Simulation summary

In the lab, TlHgAsS3 (christite, P21/c) shows a density of 6.37 g/cm³ (calculated from the unit cell, X-ray). TlHgAsS₃ [#64] was studied in r2SCAN+rVV10, where its density equals 6.36 g/cm³, its energy above competing phases equals 1 meV/atom and its cohesive energy equals 2.86 eV/atom.